Crystal; Space group; Case; Theory; Remark; E_f [eV/atom]
MoWB; I4/mcm; randomly mixed alloy; DFT-r2SCAN; The cell didn't keep the structure that is given, since the atoms of one kind of site moved 0.17 Å together, so its values are those of a distorted form; -0.30
zirconium molybdate (ZrMo₂O₈); P3̄m1; -; r²SCAN+rVV10; -; -2.53